| Crystal | Space group | Case | Method | Result |
|---|---|---|---|---|
| GdAlO3 | Imma, No. 74 | (001) slab, terminated by half a plane of O over O | r²SCAN | Gd magnetic moment (topmost sites, within atomic spheres) 6.83 μB |
| NiSnF6 | R-3, No. 148 | (01-12) slab, terminated by half a plane of F over 2 F and NiSn | r2SCAN+U | Ni magnetic moment (topmost sites, within atomic spheres) 1.74 μB |
| NiAs-type CrSb | P63/mmc | (10-11) surface, ending in half a plane of Cr over Sb | r²SCAN | Cr magnetic moment (topmost sites, within atomic spheres) 3.76 μB |
| Eu2PdH4 | Pnma, No. 62 | (010) slab, terminated by H over Eu2PdH2 | r²SCAN | Eu magnetic moment (topmost sites, within atomic spheres) 6.71 μB |
| La5Sn3 | P6_3/mcm, No. 193 | (0001) slab, terminated by half a plane of La over La3Sn3 | r²SCAN | La magnetic moment (topmost sites, within atomic spheres) 0.29 μB |
| Ba2Cu3O4Cl2 | I4/mmm, No. 139 | (001) slab, terminated by half a plane of Cl over Ba | r²SCAN | Cu magnetic moment (topmost sites, within atomic spheres) 0.54 μB |
| CaCoSi2O6 pyroxene | - | (110) slab, terminated by O (out of SiO2) over SiO (out of SiO2) and O | r2SCAN+U | Co magnetic moment (topmost sites, within atomic spheres) 2.54 μB |
| FeTi2O2(PO4)2 | P2_1/c, No. 14 | (100) slab, terminated by half a plane of Fe over O | r2SCAN+U | Fe magnetic moment (topmost sites, within atomic spheres) 3.21 μB |